Calculated properties

[r2SCAN+rVV10] methylated amorphous SiO2 (a model of SiOCH), with 2.8 Si-CH3 and 1.4 OH per nm², reaction [C4H10O3Si]H* + Ru(EtCp)2 → [C4H10O3Si]Ru(EtCp)* + EtCpH (Ru(EtCp)2 = bis(ethylcyclopentadienyl)ruthenium) at a full inhibitor layer of butyltrihydroxysilane (bound by Si(nBu)(OH)3 → SiC4H11O3* + H*; 2.8 per nm²), less one molecule per cell,, 1.45 nm² cell (remark: an unconfirmed saddle; one patch of a glass that a learned potential made; the slab may have a lower form): reacting H-C distance at the transition state = 1.36 Å, reacting Ru-O distance at the transition state = 2.12 Å, reacting O-H distance at the transition state = 1.24 Å, reacting ruthenium–carbon distance at the transition state, shortest of 5 = 2.23 Å, d(Ru–C)_TS, longest of 5 reacting pairs = 3.06 Å